Task: estimate the r2SCAN result for Gd4Rh7Pb6 (Im-3m).
Answer: formation energy per atom -0.56 eV atom⁻¹

Task: estimate the HSE06 result for kesterite Cu2CdGeS4.
Answer: formation energy per atom -0.53 eV atom⁻¹

Task: estimate the r2SCAN result for Y3Co2B2N3 (I4/mmm).
Answer: formation energy per atom -1.31 eV atom⁻¹

Task: estimate the optB86b-vdW result for AgAuCl2F2 (P21/c).
Answer: formation energy per atom -0.84 eV atom⁻¹

Task: estimate the r2SCAN+U result for SrV2Cl6 (P-31m).
Answer: formation energy per atom -2.00 eV atom⁻¹

Q: What does PBE give for CeScSi-type GdTiGe?
A: The formation energy per atom is -0.68 eV atom⁻¹.

Task: estimate the r2SCAN+rVV10 result for KTa2O4Cl2F (I4/mmm).
Answer: formation energy per atom -2.79 eV atom⁻¹

Q: What does PBE give for TaRe2B (Pnma)?
A: The formation energy per atom is -0.42 eV atom⁻¹.

Q: What does r2SCAN give for ScCo4Zn (F-43m)?
A: The formation energy per atom is -0.16 eV atom⁻¹.

Q: What does PBE give for Gd4Pt3Sb2 (Amm2)?
A: The formation energy per atom is -1.07 eV atom⁻¹.

Task: estimate the r2SCAN+U+rVV10 result for CsMnTiBr6 (P312).
Answer: formation energy per atom -1.50 eV atom⁻¹

Task: estimate the PBE result for Ca5Sb3 (I4/mcm).
Answer: formation energy per atom -0.95 eV atom⁻¹